amorphous HfO₂ with 6.7 OH/nm², reaction tBuCOOH → O2CtBu* + H* (by O-H scission; tBuCOOH = pivalic acid), 1.19 nm² slab cell, gas phase at 10 Pa / transition-state theory on optB88-vdW//r2SCAN+rVV10 (remark: r2SCAN+rVV10 missed its lab check on sticking probabilities; a lower path may exist; an unconfirmed saddle; one patch of a glass that a learned potential made; other bonds change too; with estimated vibrations) / log k (base 10, k in s⁻¹) for the surface reaction from the adsorbed state at 250 °C 11.0
SO₂Cl₂ adsorbed on α-cristobalite SiO₂(101) with 4.9 × 10¹⁴ single silanols per cm², molecular adsorption, coverage 0.61 nm⁻² / r2SCAN+rVV10 / E_def,surf 0.10 eV / molecular deformation energy on adsorption 0.02 eV / adsorbate-surface interaction energy relative to the deformed fragments -0.60 eV / adsorption energy contribution from nonlocal vdW correlation -0.25 eV / ΔZPVE upon adsorption 0.02 eV / highest harmonic wavenumber of the adsorbate 1420 cm-1
model 2 of the SiO₂/Si(001) interface, added Cl atom (bonded to 1 Si at 2.10 Å; 0.7 Å into the amorphous SiO2 from the interface) at a regular Si-Si bond with added H and Cl (charge 0; 1.0 Å into the Si from the interface) in a stack / HSE (remark: one small model of the interface) / Cl IAO charge (ground state) -0.27 e
rutile GeO₂ (space group P4₂/mnm, tetragonal), In at the Ge position (InGe), defect charge of -1 / r²SCAN / In-O bond length (6 nearest O atoms) 2.07 Å / force constant k of the In–O stretch (6 nearest O atoms) 10.4 eV/Å²
gas-phase dissociative electron attachment e⁻ + GeHMe → GeH + CH3⁻ / B2GP-PLYP-D3(BJ)//ωB97X-D3(BJ) (remark: not checked against measurements) / thermochemical threshold at 0 K 2.69 eV
CH₃NCH₂* ⟶ CH₃NCH* + H* at the Si-terminated (011) facet of IrSi (lattice constants b < a < c) / harmonic transition-state theory on optB88-vdW//rev-vdW-DF2 (remark: the same calculation in rev-vdW-DF2 missed its lab check on barriers) / log10(k_1/s⁻¹), forward step, T = 200 °C 9.8 / log10(k_1/s⁻¹), forward step, T = 300 °C 10.4 / log10(k_1/s⁻¹), forward step, T = 400 °C 10.8 / log10 of the site-normalized backward rate constant in s⁻¹ at unit coverages, 300 °C 7.8 / reactive sticking coefficient at 300 °C (log10) 0.0
Si substituting for W at the coincidence interface of tetragonal WSi2(110) with Si-terminated 3C-SiC(111), substituting on the most open W site, one antisite atom per 0.71 nm², matched at 4:9 surface cells, rotated by 0.2°, SiC strained by -1.7% and -2.5% / r²SCAN (remark: not checked against measurements; an idealized interface, with no sites tried inside the SiC) / energy change on moving the solute from a substitutional site in bulk WSi₂ to the segregation site -3.24 eV
F on Se's site in free-standing monolayer 1T-HfSe2 / r2SCAN+rVV10 / favoured charge state q for E_F in the middle of the gap 1 e
reaction cyclo[C(CHCH)CCCHCH]* → cyclo[C(CH)CCCHCH]* + CH* on Si-terminated NiSi2(111) / rev-vdW-DF2 (remark: not checked against measurements) / ΔE_r (each adsorbed species calculated separately) 1.34 eV
bare α-Al2O3(0001), band of the C-H stretch of CH3 bonded to N (the 3rd highest in wavenumber of 3 such; 2 modes per cell) at the reacting site after the step SiMe3(NMe2) → SiMe3* + NMe2*, 1.4 nm² cell / GGA-PBEsol (remark: such values missed their lab check in r2SCAN+rVV10; the product may have lower forms) / intensity-weighted mean harmonic frequency 2812 cm-1
gaseous InEt2, name: diethylindium / binary-encounter-Bethe (BEB) theory on Hartree-Fock orbitals with an ωB97M-V threshold (remark: not checked against measurements) / total ionization cross section at an incident electron energy of 8 eV 0.316 Å² / total ionization cross section at an incident electron energy of 10 eV 0.929 Å² / total ionization cross section at an incident electron energy of 12 eV 1.64 Å² / total ionization cross section at an incident electron energy of 15 eV 3.19 Å² / total ionization cross section at an incident electron energy of 20 eV 6.64 Å² / total ionization cross section at an incident electron energy of 30 eV 11.4 Å²
reaction Mo(N(CH3)2)4* → Mo(CH3NCH2)(N(CH3)2)3* + H* on Mo(110) precovered with 3.4 C2H5 per nm², 1.75 nm² surface supercell / harmonic transition-state theory on rev-vdW-DF2 (remark: this method missed its lab check on clean surfaces' barriers; may be too fast, as any rise to the separated fragments isn't counted) / log10(k_1/s⁻¹), forward step, T = 200 °C 9.4 / log10(k_1/s⁻¹), forward step, T = 300 °C 10.0 / log10(k_1/s⁻¹), forward step, T = 400 °C 10.4 / log10 γ (reaction probability per gas-phase collision with the surface, no blocking by the layer, 300 °C) 0.0
Y/Ta co-substituted Pca2₁ ZrO₂ (Y on 6.25% of cation sites, Ta on 6.25% of cation sites), (001) epitaxial film, -2% biaxial strain, alloy modeled by one Zr₂₈Y₂Ta₂O₆₄ SQS, polarization reversal of 32 formula units along the lowest path found without constraints / HSE06 on r2SCAN+rVV10 geometries / calculated VBM–CBM gap (at the transition state) 5.31 eV
gas-phase reaction Pt(MeCp)(CH3)3 → Pt(CH3)2 + cyclo[C(CH3)CHCH(CH3)CHCH] / PBE0-D3(BJ) / imaginary frequency of the transition state (magnitude) 509 cm-1 / shortest Pt-C distance in the transition state (breaking bond) 2.336 Å / longest Pt-C distance in the transition state (breaking bond) 2.436 Å / d(C–C) at the saddle point for the bond being formed 2.08 Å
InGaZnO₄ in a low-density amorphous state at 5.24 g/cm³, In atom (neighbours O at 2.05, 2.10, 2.14, 2.16 and 2.58 Å; nearest metal Zn at 3.07 Å; 2.85 Å from the defect) at an O vacancy holding two H (charge +1; as one H on metal and a hydroxyl; the missing O was bonded to 1 In, 1 Ga and 1 Zn; nearest metals Ga at 1.7 Å, Zn at 2.0 Å, Zn at 2.9 Å, In at 3.0 Å and In at 3.6 Å) / r²SCAN (remark: not checked against measurements; a learned potential made the glass; this method's Ga and In couplings were 30 to 70% too small in two measured radicals; the isotropic part lacks core polarization) / ¹¹⁵In hyperfine tensor average (A_xx + A_yy + A_zz)/3 349 MHz / principal ¹¹⁵In hyperfine coupling constant of least magnitude 347 MHz / principal ¹¹⁵In hyperfine coupling constant of intermediate magnitude 348 MHz / principal hyperfine parameter A_ii of ¹¹⁵In (largest in magnitude) 352 MHz
BCl₃ + BH₃ → BHCl₂ + BH₂Cl (gas-phase ligand exchange) / transition-state theory with Eckart tunneling on CCSD(T)//ωB97X-D3(BJ) (remark: not checked against measurements; overstated, as the saddle lies below the reactants) / log₁₀[k_∞(100 °C)/(cm³ molec⁻¹ s⁻¹)] -12.9 / log₁₀[k_∞(200 °C)/(cm³ molec⁻¹ s⁻¹)] -12.9 / log₁₀[k_∞(300 °C)/(cm³ molec⁻¹ s⁻¹)] -12.8 / log₁₀[k_∞(400 °C)/(cm³ molec⁻¹ s⁻¹)] -12.8
an extra Na atom in fluorosilicate glass (SiOF) with 7% F, charge +1, Fermi level at mid-gap, mean over cells' lowest sites / r²SCAN (remark: not checked against measurements; the glass is a bond-switching model) / E_sol vs. bulk Na -1.91 eV / solution energy (atomic Na reference) -2.99 eV
tetragonal TiPbO₃, C at the Ti position (CTi) / HSE / nearest-neighbour C–O distance, charge state +2 1.25 Å / Δr(C) from the lattice site, q = +2 1.04 Å / nearest-neighbour C–O distance, charge state 0 1.24 Å / Δr(C) from the lattice site, q = 0 1.03 Å
surface reaction CH₃N(CH₃)CH₂CHN(CH₃)CH₃_ads → CH₃N(CH₃)CH₂CN(CH₃)CH₃_ads + H_ads on single-crystal Co(0001) / harmonic transition-state theory on RPBE//rev-vdW-DF2 / log10(k_1/s⁻¹), forward step, T = 200 °C 8.2 / log10(k_1/s⁻¹), forward step, T = 300 °C 9.0 / log10(k_1/s⁻¹), forward step, T = 400 °C 9.7 / log10 of the site-normalized backward rate constant in s⁻¹ at unit coverages, 300 °C 7.1
gas-phase reaction InH2Br → InH + HBr / transition-state theory on r2SCAN-D4//PBE0-D3(BJ) (remark: not checked against measurements) / log10[k∞(200 °C)/s⁻¹] -3.9 / log10[k∞(300 °C)/s⁻¹] -0.8 / log10[k∞(400 °C)/s⁻¹] 1.3
V_O near the interfaces of SiO₂ on polar-terminated GaN, 1.2 Å inside the a-SiO₂ layer, measured from interface 1 with the Ga-face (0001) of GaN, site bonded to 1 Ga atoms and 1 Si atoms / HISS (remark: one site in one model; the same calculation in HSE06 missed its lab check) / effective correlation energy U_eff at charge state +1 -0.34 eV
a free-standing (100) film of 8 cation layers cut from rock salt (Fm-3m) MgO, 2×2 cell, with 2 HCl taken up on each face per 35 Å² cell / PBEsol on r2SCAN+rVV10 geometries (remark: not checked against measurements) / specific surface energy (mean of both faces, relative to the crystal and free HCl at 0 K) 0.27 J/m² / energy relative to the bulk rock salt (Fm-3m) phase and free HCl at 0 K 37.1 meV per cation / ΔE per adsorbed HCl with respect to the clean film (negative when adsorption is favored) -0.798 eV
NO adsorbate on TiN(111) capped with a saturated NH layer in place of the next N layer, molecular adsorption, coverage 1.08 nm⁻² / rev-vdW-DF2 (remark: not checked against measurements; an idealized termination; a bond of the surface opens) / E_slab+ads − E_slab − E_ads,free -0.13 eV
the gas-phase reaction Sn(iPr-amd)2 → Sn(iPr-amd) + iPr-amd, iPr-amd: N,N'-diisopropylacetamidinato / a collision-limit estimate on ωB97M(2)//PBE0-D3(BJ) (remark: not checked against measurements) / upper limit of log10 k∞ (k∞ in s⁻¹) at 200 °C -11.9 / upper limit of log10 k∞ (k∞ in s⁻¹) at 300 °C -5.9 / upper limit of log10 k∞ (k∞ in s⁻¹) at 400 °C -1.7